crystal; space group; system; theory; result
Mg₂ZnO₃ (magnesium zinc oxide); P3̄m1, No. 164; uniaxial [0001] strain of -3.6%; DFT-PBE; "wavenumber of the lowest-lying optical phonon at the Brillouin zone centre (negative if imaginary) 143.8 cm⁻¹; average high-frequency dielectric constant 3.713; zero-frequency electronic refractive index (directional average) 1.927; extraordinary minus ordinary refractive index -0.039"
cobalt chloride; -; nanosheet, +0.5% in-plane uniaxial strain perpendicular to the shortest lattice vector; MACE-MPA-0 (machine-learned potential); wavenumber of the lowest-lying optical phonon at the Brillouin zone centre (negative if imaginary) 143.9 cm⁻¹
NaMgP; P63mc; -; PET-MAD-S 1.6 (machine-learned potential); wavenumber of the lowest-lying optical phonon at the Brillouin zone centre (negative if imaginary) 67.35 cm⁻¹
platinum diphosphide; C2/c, No. 15; -; DFT-PBEsol; wavenumber of the lowest-lying optical phonon at the Brillouin zone centre (negative if imaginary) 101.6 cm⁻¹
TaSiAs; P4/nmm, No. 129; -; MACE-MPA-0 (machine-learned potential); wavenumber of the lowest-lying optical phonon at the Brillouin zone centre (negative if imaginary) 104.7 cm⁻¹
YTlO₃ (yttrium thallium oxide); R32, No. 155; lattice parameters set to YInO₃ values; SevenNet-0 (machine-learned potential); wavenumber of the lowest-lying optical phonon at the Brillouin zone centre (negative if imaginary) 101.8 cm⁻¹
K₄BiAsO₅; Amm2, No. 38; -; MACE-MPA-0 (machine-learned potential); wavenumber of the lowest-lying optical phonon at the Brillouin zone centre (negative if imaginary) -54.66 cm⁻¹
Ruddlesden-Popper strontium orthostannate; I4/mmm, No. 139; (100) biaxial strain, ε = +2.4%; DFT-PBEsol; wavenumber of the lowest-lying optical phonon at the Brillouin zone centre (negative if imaginary) 62.15 cm⁻¹
MgZr intermetallic; R3̄m, No. 166; -; DFT-PBEsol; wavenumber of the lowest-lying optical phonon at the Brillouin zone centre (negative if imaginary) 110.6 cm⁻¹
omega-phase titanium; -; +1.6% biaxial strain parallel to (112̄0), zero out-of-plane strain; DFT (LDA); wavenumber of the lowest-lying optical phonon at the Brillouin zone centre (negative if imaginary) 129.5 cm⁻¹
SbAlSe2Te; R3m; -; PBE+D3(BJ); wavenumber of the lowest-lying optical phonon at the Brillouin zone centre (negative if imaginary) 50.13 cm⁻¹
scandium oxysulfide; I4/mmm, No. 139; -; RPBE; wavenumber of the lowest-lying optical phonon at the Brillouin zone centre (negative if imaginary) -102.5 cm⁻¹